We ran DFT (r2SCAN) on orthorhombic Ca2Zn5Ge (Cmcm) and found that its ΔHf is -0.37 eV/atom.